crystal	space group	system	method	mean density of states in a window of roughly ±0.2 eV centred on EF [states/eV per atom]	spin polarization near the Fermi level [%]	maximum spin magnetic moment on a single atom [Bohr magnetons]
Co2NiPd3 intermetallic	P3m1	in the Co2NiCu3 lattice	LDA	0.998	-57.21	1.763